Simulation summary

rhombohedral TiNbMo4Ru2 (10-10) (space group R-3m), film thickness 3.8 Å | HSE06 | calculated band gap: 0.00 eV